Task: estimate the r2SCAN result for monoclinic intermetallic FeRh6Ga (C2/m, no. 12).
Answer: number of electrons in occupied 3d states per Fe atom 6.4, barycentre of the filled part of the Fe 3d band referenced to the Fermi energy -3.72 eV, number of electrons in occupied 4d states per Rh atom 8.2, barycentre of the filled part of the Rh 4d band referenced to the Fermi energy -3.00 eV, number of electrons in occupied 4s states per Ga atom 1.2 and barycentre of the filled part of the Ga 4s band referenced to the Fermi energy -7.54 eV

Q: What does r2SCAN give for orthorhombic CaBi2(O2)(PO4)2 (Fdd2, no. 43)?
A: The number of electrons in occupied 2p states per O atom is 5.0 and the centroid of the occupied O 2p PDOS (E_VBM = 0) is -4.02 eV.

Task: estimate the r2SCAN+rVV10 result for monoclinic Tl3AcU2Te6 (thallium actinium uranium telluride) (C2/m, no. 12).
Answer: number of electrons in occupied 6d states per U atom 2.0, number of electrons in occupied 5f states per U atom 3.2, centroid of the occupied U 5f PDOS (E_VBM = 0) -0.35 eV, number of electrons in occupied 5s states per Te atom 1.7, centroid of the occupied Te 5s PDOS (E_VBM = 0) -11.16 eV and number of electrons in occupied 5p states per Te atom 4.4

Task: estimate the r2SCAN result for orthorhombic intermetallic LaNi6Zn6 (Immm, no. 71).
Answer: number of electrons in occupied 5d states per La atom 2.9, barycentre of the filled part of the La 5d band referenced to the Fermi energy -2.88 eV, number of electrons in occupied 4f states per La atom 0.2, barycentre of the filled part of the La 4f band referenced to the Fermi energy -1.89 eV, number of electrons in occupied 3d states per Ni atom 9.0 and barycentre of the filled part of the Ni 3d band referenced to the Fermi energy -1.72 eV

Task: estimate the r2SCAN result for orthorhombic BaSr2PbO5 (barium strontium lead oxide) (Immm, no. 71).
Answer: number of electrons in occupied 5p states per Ba atom 5.9, centroid of the occupied Ba 5p PDOS (E_VBM = 0) -11.62 eV, number of electrons in occupied 6s states per Pb atom 0.9, centroid of the occupied Pb 6s PDOS (E_VBM = 0) -6.86 eV, number of electrons in occupied 6p states per Pb atom 0.9 and centroid of the occupied Pb 6p PDOS (E_VBM = 0) -3.02 eV

Q: What does r2SCAN give for triclinic PdCm4O7 (P-1, no. 2)?
A: The number of electrons in occupied 4d states per Pd atom is 8.6, the centroid of the occupied Pd 4d PDOS (E_VBM = 0) is -2.85 eV, the Cm 6d orbital occupancy per atom is 1.2, the mean energy of filled Cm 6d states referenced to the top of the valence band is -3.36 eV, the Cm 5f orbital occupancy per atom is 7.1 and the mean energy of filled Cm 5f states referenced to the top of the valence band is -1.20 eV.

Q: What does r2SCAN+rVV10 give for monoclinic C12H6N4 (P21/c, no. 14)?
A: The number of electrons in occupied 2p states per C atom is 2.7, the centroid of the occupied C 2p PDOS (E_VBM = 0) is -4.68 eV, the number of electrons in occupied 1s states per H atom is 0.7, the centroid of the occupied H 1s PDOS (E_VBM = 0) is -5.47 eV, the number of electrons in occupied 2p states per N atom is 3.5 and the centroid of the occupied N 2p PDOS (E_VBM = 0) is -2.86 eV.

Task: estimate the r2SCAN result for IrPd4Zn5 (P4/mmm).
Answer: number of electrons in occupied 5d states per Ir atom 8.5, barycentre of the filled part of the Ir 5d band referenced to the Fermi energy -2.41 eV, number of electrons in occupied 4d states per Pd atom 9.6, barycentre of the filled part of the Pd 4d band referenced to the Fermi energy -3.36 eV, number of electrons in occupied 3d states per Zn atom 10 and barycentre of the filled part of the Zn 3d band referenced to the Fermi energy -7.39 eV

Task: estimate the r2SCAN+U result for Na6Co(SO4)4·4H2O (P-1).
Answer: number of electrons in occupied 2p states per O atom 5.0 and centroid of the occupied O 2p PDOS (E_VBM = 0) -3.17 eV

Q: What does r2SCAN give for hexagonal ZrOsGe (zirconium osmium germanide) (P-62m, no. 189)?
A: The number of electrons in occupied 4d states per Zr atom is 3.0, the barycentre of the filled part of the Zr 4d band referenced to the Fermi energy is -2.85 eV, the number of electrons in occupied 5d states per Os atom is 7.1, the barycentre of the filled part of the Os 5d band referenced to the Fermi energy is -2.77 eV, the number of electrons in occupied 4s states per Ge atom is 1.3 and the barycentre of the filled part of the Ge 4s band referenced to the Fermi energy is -9.96 eV.

Q: What does r2SCAN+rVV10 give for trigonal Y2SnI2 (yttrium tin iodide) (P-3m1, no. 164)?
A: The number of electrons in occupied 5p states per I atom is 5.3 and the centroid of the occupied I 5p PDOS (E_VBM = 0) is -3.97 eV.

Q: What does r2SCAN give for Ag2Zn2Sn (P4/mbm)?
A: The number of electrons in occupied 4d states per Ag atom is 9.8, the barycentre of the filled part of the Ag 4d band referenced to the Fermi energy is -5.29 eV, the number of electrons in occupied 3d states per Zn atom is 10, the barycentre of the filled part of the Zn 3d band referenced to the Fermi energy is -7.79 eV, the number of electrons in occupied 5s states per Sn atom is 1.7 and the barycentre of the filled part of the Sn 5s band referenced to the Fermi energy is -7.01 eV.

Q: What does r2SCAN+rVV10 give for Rb2Hg2Te2S (C2/m)?
A: The number of electrons in occupied 4p states per Rb atom is 6.0, the centroid of the occupied Rb 4p PDOS (E_VBM = 0) is -10.77 eV, the number of electrons in occupied 5d states per Hg atom is 10, the centroid of the occupied Hg 5d PDOS (E_VBM = 0) is -6.66 eV, the number of electrons in occupied 5s states per Te atom is 1.9 and the centroid of the occupied Te 5s PDOS (E_VBM = 0) is -10.64 eV.

Q: What does r2SCAN+rVV10 give for tetragonal K2HfI2Br4 (I4/mmm, no. 139)?
A: The number of electrons in occupied 3p states per K atom is 6.0, the centroid of the occupied K 3p PDOS (E_VBM = 0) is -12.92 eV, the number of electrons in occupied 5d states per Hf atom is 2.6, the number of electrons in occupied 5p states per I atom is 5.4, the centroid of the occupied I 5p PDOS (E_VBM = 0) is -1.23 eV and the number of electrons in occupied 4p states per Br atom is 5.4.

Q: What does r2SCAN give for LaCe2RhPd2Pb3 (Amm2)?
A: The number of electrons in occupied 6s states per Pb atom is 1.5, the barycentre of the filled part of the Pb 6s band referenced to the Fermi energy is -8.87 eV, the number of electrons in occupied 6p states per Pb atom is 2.6 and the barycentre of the filled part of the Pb 6p band referenced to the Fermi energy is -2.34 eV.

Q: What does r2SCAN give for BaTm2ZnO5 (Pnma)?
A: The number of electrons in occupied 2p states per O atom is 5.1 and the centroid of the occupied O 2p PDOS (E_VBM = 0) is -2.19 eV.

Task: estimate the r2SCAN result for Na3IrCl6 (P21/c).
Answer: number of electrons in occupied 5d states per Ir atom 7.4, centroid of the occupied Ir 5d PDOS (E_VBM = 0) -2.19 eV, number of electrons in occupied 3p states per Cl atom 5.5 and centroid of the occupied Cl 3p PDOS (E_VBM = 0) -3.08 eV

Q: What does r2SCAN+rVV10 give for cubic cesium hexachlororuthenate(IV) (Fm-3m, no. 225)?
A: The number of electrons in occupied 5p states per Cs atom is 6.0, the centroid of the occupied Cs 5p PDOS (E_VBM = 0) is -6.86 eV, the number of electrons in occupied 4d states per Ru atom is 6.2, the centroid of the occupied Ru 4d PDOS (E_VBM = 0) is -3.43 eV, the number of electrons in occupied 3p states per Cl atom is 5.5 and the centroid of the occupied Cl 3p PDOS (E_VBM = 0) is -2.60 eV.

Task: estimate the r2SCAN result for La3Pt2Ga3 (Cmcm).
Answer: number of electrons in occupied 4s states per Ga atom 1.2, barycentre of the filled part of the Ga 4s band referenced to the Fermi energy -6.33 eV, number of electrons in occupied 4p states per Ga atom 2.2 and barycentre of the filled part of the Ga 4p band referenced to the Fermi energy -2.07 eV

Task: estimate the r2SCAN result for monoclinic V2Mn4Ga3C3 (vanadium manganese gallium carbide) (C2/c, no. 15).
Answer: number of electrons in occupied 3d states per V atom 3.9, barycentre of the filled part of the V 3d band referenced to the Fermi energy -2.72 eV, number of electrons in occupied 3d states per Mn atom 5.6, barycentre of the filled part of the Mn 3d band referenced to the Fermi energy -2.88 eV, number of electrons in occupied 4s states per Ga atom 1.2 and barycentre of the filled part of the Ga 4s band referenced to the Fermi energy -6.76 eV

Task: estimate the r2SCAN+rVV10 result for AlC3N3Cl6 (P-1).
Answer: number of electrons in occupied 3p states per Cl atom 5.2 and centroid of the occupied Cl 3p PDOS (E_VBM = 0) -1.82 eV

Task: estimate the r2SCAN result for rhombohedral intermetallic LiMg4PdAu2 (R-3m, no. 166).
Answer: number of electrons in occupied 4d states per Pd atom 9.7, barycentre of the filled part of the Pd 4d band referenced to the Fermi energy -3.08 eV, number of electrons in occupied 5d states per Au atom 9.8 and barycentre of the filled part of the Au 5d band referenced to the Fermi energy -5.20 eV

Q: What does r2SCAN give for monoclinic intermetallic LaCoIn (C2/m, no. 12)?
A: The number of electrons in occupied 5s states per In atom is 1.1, the barycentre of the filled part of the In 5s band referenced to the Fermi energy is -5.88 eV, the number of electrons in occupied 5p states per In atom is 2.2 and the barycentre of the filled part of the In 5p band referenced to the Fermi energy is -2.12 eV.

Task: estimate the r2SCAN result for orthorhombic Y3Ga3Ge2 (yttrium gallium germanide) (Cmcm, no. 63).
Answer: number of electrons in occupied 4s states per Ge atom 1.2, barycentre of the filled part of the Ge 4s band referenced to the Fermi energy -9.45 eV, number of electrons in occupied 4p states per Ge atom 3.0 and barycentre of the filled part of the Ge 4p band referenced to the Fermi energy -3.44 eV